Relaxed structures from a DFT study of CO2 adsorbed on bare GaAs(110)

They can include metastable forms and reference structures, such as a clean host or a free molecule. Learned potentials proposed many of the starting structures, and made any amorphous part.

A slab (As30CGa30O2), relaxed in r2SCAN+rVV10 with the first 24 atoms held:
63
Lattice="11.9803 0 0 0 11.2952 0 0 0 25" pbc="T T F"
As 1.997 1.584 5
As 5.99 1.583 5.001
As 9.984 1.584 5
As 1.997 7.231 5
As 5.99 7.231 5
As 9.984 7.231 5
Ga 0 0.397 5.671
Ga 3.993 0.396 5.671
Ga 7.987 0.396 5.671
Ga 0 6.044 5.671
Ga 3.993 6.044 5.671
Ga 7.987 6.044 5.671
Ga 1.996 2.787 7.159
Ga 5.99 2.787 7.159
Ga 9.984 2.787 7.159
As 0 4.211 7.239
As 3.993 4.21 7.239
As 7.987 4.21 7.239
Ga 1.997 8.434 7.158
Ga 5.99 8.434 7.159
Ga 9.984 8.434 7.158
As 0 9.858 7.238
As 3.994 9.858 7.238
As 7.987 9.858 7.238
As 1.996 1.43 9.232
As 5.99 1.429 9.228
As 9.984 1.429 9.231
Ga 0 5.646 9.233
Ga 3.991 5.646 9.232
Ga 7.99 5.649 9.23
As 1.996 7.082 9.233
As 5.99 7.079 9.231
As 9.985 7.083 9.232
Ga 0.001 11.29 9.234
Ga 3.992 11.29 9.233
Ga 7.987 11.29 9.235
As 0.001 4.208 11.225
As 3.988 4.204 11.22
As 7.99 4.21 11.218
As 0.001 9.859 11.232
As 3.993 9.863 11.226
As 7.985 9.86 11.236
Ga 1.993 2.778 11.308
Ga 5.992 2.792 11.289
Ga 9.985 2.785 11.3
Ga 2 8.437 11.307
Ga 5.986 8.437 11.299
Ga 9.983 8.437 11.306
Ga 0.002 0.398 12.8
Ga 3.991 0.376 12.831
Ga 7.99 0.406 12.8
Ga -0.001 6.043 12.79
Ga 3.98 6.036 12.784
Ga 7.998 6.038 12.787
As 5.993 1.606 13.444
As 5.988 7.207 13.444
As 1.995 1.588 13.47
As 9.987 1.592 13.465
As 1.994 7.231 13.466
As 9.984 7.233 13.465
O 4.337 10.081 14.941
C 5.435 10.033 15.333
O 6.519 10.008 15.734

A slab (As30CGa30O2), relaxed in r2SCAN+rVV10 with the first 24 atoms held:
63
Lattice="11.9803 0 0 0 11.2952 0 0 0 25" pbc="T T F"
As 1.997 1.584 5
As 5.99 1.583 5.001
As 9.984 1.584 5
As 1.997 7.231 5
As 5.99 7.231 5
As 9.984 7.231 5
Ga 0 0.397 5.671
Ga 3.993 0.396 5.671
Ga 7.987 0.396 5.671
Ga 0 6.044 5.671
Ga 3.993 6.044 5.671
Ga 7.987 6.044 5.671
Ga 1.996 2.787 7.159
Ga 5.99 2.787 7.159
Ga 9.984 2.787 7.159
As 0 4.211 7.239
As 3.993 4.21 7.239
As 7.987 4.21 7.239
Ga 1.997 8.434 7.158
Ga 5.99 8.434 7.159
Ga 9.984 8.434 7.158
As 0 9.858 7.238
As 3.994 9.858 7.238
As 7.987 9.858 7.238
As 1.997 1.432 9.232
As 5.99 1.432 9.232
As 9.984 1.431 9.231
Ga 0 5.646 9.232
Ga 3.993 5.643 9.233
Ga 7.988 5.646 9.232
As 1.997 7.078 9.23
As 5.99 7.078 9.23
As 9.984 7.08 9.231
Ga 0.001 11.292 9.233
Ga 3.994 11.292 9.233
Ga 7.986 11.293 9.233
As 0.001 4.209 11.224
As 3.993 4.202 11.224
As 7.986 4.209 11.223
As 0.001 9.859 11.229
As 3.993 9.863 11.224
As 7.986 9.859 11.229
Ga 1.994 2.78 11.309
Ga 5.993 2.78 11.309
Ga 9.984 2.788 11.301
Ga 2.001 8.438 11.297
Ga 5.986 8.438 11.296
Ga 9.984 8.438 11.301
Ga 0.002 0.401 12.795
Ga 3.994 0.364 12.84
Ga 7.985 0.401 12.795
Ga 3.994 6.034 12.788
Ga 7.996 6.041 12.79
Ga 11.972 6.041 12.79
As 5.992 7.223 13.45
As 1.996 1.586 13.465
As 5.991 1.587 13.465
As 9.984 1.587 13.461
As 1.995 7.223 13.45
As 9.984 7.237 13.464
O 3.998 10.065 14.946
C 4.001 9.143 15.659
O 4.004 8.25 16.393
